Computed values

At the DFT-PBEsol level, the neutral Y vacancy in tetragonal Y2PdGe2 [P4/mbm, No. 127] (30-atom cell, from the pure elements) shows an E_form of 3.3 eV.

At the DFT-PBEsol level, the neutral Sc vacancy (next to 8 Mg and 6 Sc) in tetragonal CaMg5Sc4 [P4/mmm, No. 123] (40-atom cell, from the pure elements) shows an E_form of 1.5 eV.